DFT results

According to N12-SX, Ti6InGaN2 (P4/mmm) has a computed band gap of 0.00 eV.
According to HSE06, KCdCl2Br (P4/mmm) has a computed band gap of 2.67 eV.
At the PBEsol0 level, S3Se3Sn2Zr (R3, No. 146) shows a computed band gap of 1.74 eV.
According to MS-B86bl, NiSiS (Pca21) has a computed band gap of 0.47 eV.